With PET-OMAD-S (machine-learned potential), we obtain for intermetallic RuNi (P4/mmm) a frequency of the lowest Γ-point optical mode (negative values denote imaginary frequencies) of 196.2 cm^-1.
With r²SCAN, we obtain for a two-dimensional crystal of WMoTe4 (tungsten molybdenum telluride) (biaxially strained in plane by +2%) a frequency of the lowest Γ-point optical mode (negative values denote imaginary frequencies) of 71.33 cm^-1.